First-principles data

| Compound | Space group | System | Theory | Remark | Result |
|---|---|---|---|---|---|
| anatase (titanium(IV) oxide) | - | N substitutional on O (N$_\text{O}$), total magnetic moment 1 μB for q = +6 and 0 μB for q = +5, metastable configuration at q = +6 | DD-r2SCAN | it has rearranged away from the named sites; one charge is never the lowest (negative U); an unsure charge correction; the carrier changes its orbital on the way; the host also self-traps holes; from an extrapolated curve; such barriers missed their lab check, and real ones can be far lower | classical activation energy for hole capture at charge +5, from the CC diagram 0.07 eV; ΔE$_b$ for h⁺ capture (Marcus), initial charge state +5 0.07 eV |
| rock-salt magnesium monoxide | - | native O interstitial (O$_\text{i}$), spin magnetic moments of 1 and 0 μB in charge states -1 and -2, respectively | HSE06 | one charge is never the lowest (negative U); the carrier changes its orbital on the way; one vibration describes it poorly; from an extrapolated curve; such barriers missed their lab check, and real ones can be far lower | classical activation energy for hole capture at charge -2, from the CC diagram 1.61 eV |
| 4H-carborundum | No. 186 | Fe substitutional on Si (Fe$_\text{Si}$), at a hexagonal (h) Si lattice site, total spin moment 4 μB in the 0 charge state and 5 μB in the -1 charge state | r2SCAN | such barriers missed their lab check, and real ones can be far lower | classical electron-capture energy barrier from the crossing of the configuration-coordinate curves, initial charge 0 1.40 eV; Marcus barrier for conduction-band electron capture by the 0 charge state 1.95 eV; ΔE$_b$ for h⁺ capture (Marcus), initial charge state -1 0.28 eV |
| c-elemental silicon | - | pair made of an interstitial Cr atom and a Zn substitutional (Cr$_\text{i}$–Zn$_\text{Si}$), spin magnetic moments of 3 and 4 μB in charge states +1 and 0, respectively | HISS | from an extrapolated curve; such barriers missed their lab check, and real ones can be far lower | classical electron-capture energy barrier from the crossing of the configuration-coordinate curves, initial charge +1 1.41 eV |
| monoclinic HfO2 | P21/c | La on Hf's site next to Zr on Hf's site, net spin 1 μB at charge 0 and 0 μB at charge -1 | r2SCAN | such barriers missed their lab check, and real ones can be far lower | classical electron-capture energy barrier from the crossing of the configuration-coordinate curves, initial charge 0 1.38 eV |
| wurtzite GaN | P63mc | Mn on Ga's site next to interstitial H, net spin 3 μB at charge +2 and 4 μB at charge +1 | DD-r2SCAN | the pair isn't bound at some charges; the carrier changes its orbital on the way; from an extrapolated curve; such barriers missed their lab check, and real ones can be far lower | classical electron-capture energy barrier from the crossing of the configuration-coordinate curves, initial charge +2 2.35 eV |
| zinc-blende gallium monophosphide | No. 216 | Rh substitutional on Ga (Rh$_\text{Ga}$), total magnetic moment 2 μB for q = 0 and 3 μB for q = -1, metastable configuration at q = 0 | HISS | such barriers missed their lab check, and real ones can be far lower | classical electron-capture energy barrier from the crossing of the configuration-coordinate curves, initial charge 0 2.38 eV; Marcus barrier for conduction-band electron capture by the 0 charge state 2.21 eV; ΔE$_b$ for h⁺ capture (Marcus), initial charge state -1 0.62 eV |
| bixbyite diindium trioxide | No. 206 | pair made of an In vacancy and a Ga substitutional on In (V$_\text{In}$–Ga$_\text{In}$), 6-fold O-coordinated In site (mean distance 2.19 Å) and 6-fold O-coordinated In site (mean distance 2.19 Å), total magnetic moment 1 μB for q = 0 and 0 μB for q = -1 | r2SCAN | a lower electronic state was found; such barriers missed their lab check, and real ones can be far lower | classical electron-capture energy barrier from the crossing of the configuration-coordinate curves, initial charge 0 0.20 eV; Marcus barrier for conduction-band electron capture by the 0 charge state 0.15 eV |
| InGaZnO4 | P2/m | interstitial F next to interstitial F, with its cations ordered, net spin 0 μB at charge 0 and 1 μB at charge -1, in a metastable form at charge 0 | r2SCAN | it has rearranged away from the named sites; one charge is never the lowest (negative U); one vibration describes it poorly; such barriers missed their lab check, and real ones can be far lower | classical electron-capture energy barrier from the crossing of the configuration-coordinate curves, initial charge 0 1.47 eV |
| hafnon (hafnium(IV) silicate) | - | Fe substitutional on Hf (Fe$_\text{Hf}$), total magnetic moment 7 μB for q = +1 and 6 μB for q = 0, metastable configuration at q = 0 | DD-r2SCAN | the carrier changes its orbital on the way; from an extrapolated curve; such barriers missed their lab check, and real ones can be far lower | classical activation energy for hole capture at charge 0, from the CC diagram 0.01 eV; ΔE$_b$ for h⁺ capture (Marcus), initial charge state 0 0.01 eV |
| hexagonal lanthanum sesquioxide | No. 164 | vanadium substitutional on La, spin magnetic moments of 0 and 1 μB in charge states +2 and +1, respectively | HSE06 | the host also self-traps holes; such barriers missed their lab check, and real ones can be far lower | classical activation energy for hole capture at charge +1, from the CC diagram 0.26 eV; ΔE$_b$ for h⁺ capture (Marcus), initial charge state +1 0.22 eV |
| HfZrO4 | Pc | Au on Hf's site, net spin 1 μB at charge 0 and 0 μB at charge -1 | HSE06 | from an extrapolated curve; such barriers missed their lab check, and real ones can be far lower | classical electron-capture energy barrier from the crossing of the configuration-coordinate curves, initial charge 0 2.25 eV |